scalar-relativistic r²SCAN run on neutral P atom interacting with a neutral Ge atom in vacuum, pair energy minus the sum of the isolated-atom energies, lowest state found (remark: not checked against measurements) finished: pair potential V(r) at r = 0.5 Å = 952.0 eV, pair potential V(r) at r = 0.6 Å = 536.7 eV, pair potential V(r) at r = 0.7 Å = 303.3 eV, pair potential V(r) at r = 0.8 Å = 180.2 eV, pair potential V(r) at r = 0.9 Å = 112.6 eV, pair potential V(r) at r = 1 Å = 72.72 eV
HSE run on oxygen interstitial (O_i) in a-In-Ga-Zn-O with In:Ga:Zn = 1:3:6, at a site where it rests at charge 0 as a peroxide ion, with O bonded to Ga at 2.25 Å, In at 2.27 Å, and O bonded to Ga at 1.92 Å, Zn at 2.03 Å, Zn at 2.27 Å (remark: a learned potential made the glass; not checked against measurements, and a related check on crystals missed; one site in one model) finished: transition level (0/2−) above Ev = 1.71 eV
r²SCAN on r²SCAN+rVV10 geometries run on bare Cu(111) surface, adsorbed product of the step SiMe3(NMe2) → SiMe3* + NMe2*, surface coverage 1.14 nm⁻² (remark: the product may have lower forms) finished: adsorbate-modified work function = 3.96 eV
LAK on r²SCAN geometries run on amorphous Ga2O3, Ga atom (neighbours O at 1.77, 1.82, 1.85 and 1.88 Å; nearest metal Ga at 2.75 Å; 4.29 Å from the defect) at an O vacancy holding one H (charge 0; as H on metal; the missing O was bonded to 3 Ga; nearest metals Ga at 1.8 Å, Ga at 1.9 Å, Ga at 2.1 Å, Ga at 3.1 Å and Ga at 3.3 Å) (remark: a learned potential made the glass; this form is never the stable one in HSE06) finished: l = 0 component of the spin population in the atom's PAW augmentation sphere = 0.003 electrons, on-site p spin magnetisation within the PAW radius = 0.000 electrons, atomic d spin population ρd within the PAW radius = 0.002 electrons
PBE0-D3(BJ)//ωB97X-D3(BJ) run on gas-phase DEA channel IrH(CO)2 + e⁻ → IrH(CO)⁻ + CO (remark: not checked against measurements; includes a large, rough spin-orbit shift) finished: reaction threshold energy from thermochemistry at 0 K = 0.26 eV
ωB97M(2)//PBE0-D3(BJ) run on gas-phase reaction SeI2 + NH3 → SeI(NH2) + HI (remark: not checked against measurements) finished: 298 K reaction enthalpy = 64.3 kJ/mol
HSE06 (partly with r²SCAN force constants) + T-matrix and Boltzmann transport run on ZnInGaO4 in R3m, vacancy on Ga's site, ordered model, charge -3, no free-carrier scattering, averaged over directions (remark: the same calculation in r2SCAN missed its lab check on dopants that give free carriers; the defect's scattering is probably a little low; the real, disordered material conducts heat much less well; a lower structure may have been missed; this charge state may not be the stable one) finished: defect concentration nd that lowers κL by 10% at 300 K = 2e+19 cm^-3, defect concentration nd that lowers κL by 50% at 300 K = 3.4e+20 cm^-3
r²SCAN+rVV10 run on polar o-phase (Pca21) HfO2 (111) film with 5 layers of metal ions and vacuum on both sides, polar c axis, coverage of 1 HCl per 45 Å² on each face (remark: not checked against measurements) finished: distance between cation planes 1 and 2, counting from the positively polarised side = 2.958 angstrom, distance between cation planes 2 and 3, counting from the positively polarised side = 2.959 angstrom, distance between cation planes 3 and 4, counting from the positively polarised side = 2.970 angstrom, distance between cation planes 4 and 5, counting from the positively polarised side = 2.951 angstrom